Calculated properties

crystal & symmetry & system & functional & formation energy [eV] \\
\hline
Zr6CO & R32 & neutral Zr vacancy (next to 2 C), 32-atom cell, from the pure elements & MACE-MPA-0 (machine-learned potential) & 3.6 \\